Calculated properties

formula & system & method & remark & result \\
\hline
surface obtained by adding 14.5 Cl atoms per nm² to bare Al(111) & recoil ejection of AlCl from the surface, kick along the outward normal to the group fragment of 1 Al and 1 Cl as a whole with ligands that it shared with its neighbours, which has 8 Al-Al and 1 Cl-Al bonds to the surface and whose Al lies 5.68 Å below the highest atom, 0.83 nm² cell at 0 K, one trajectory after a recoil of 11.31 eV, the departing fragment being the kicked atoms with any ligands that hung on them, less any that have broken away & r2SCAN molecular dynamics & - & M_frag (atomic spheres) at 114.27 fs 0.00 μB; M_frag (atomic spheres) at 183.5 fs 0.00 μB; M_frag (atomic spheres) at 231.84 fs 0.00 μB; M_frag (atomic spheres) at 266.79 fs 0.00 μB; M_frag (atomic spheres) at 305.74 fs 0.00 μB; M_frag (atomic spheres) at 344.7 fs 0.00 μB \\
rearranged form of amorphous InGaZnO4 with OH, then modified (OH replaced by Br: 5.2 per nm²) & recoil ejection of GaBr from the surface, kick along the outward normal to the group GaBr as a whole with ligands that it shared with its neighbours, which has 4 Ga-O and 1 Br-In bonds to the surface and whose Ga lies 2.33 Å below the highest atom, 1.16 nm² cell at 0 K, one trajectory after a recoil of 16.91 eV, the departing fragment being the kicked atoms with any ligands that hung on them, less any that have broken away & r2SCAN molecular dynamics & a learned potential made the glass & M_frag (atomic spheres) at 98.8 fs 0.00 μB; M_frag (atomic spheres) at 119.8 fs 0.00 μB; M_frag (atomic spheres) at 143.8 fs 0.00 μB; M_frag (atomic spheres) at 170.14 fs 0.00 μB; M_frag (atomic spheres) at 206.33 fs 0.00 μB; M_frag (atomic spheres) at 258.88 fs 0.00 μB \\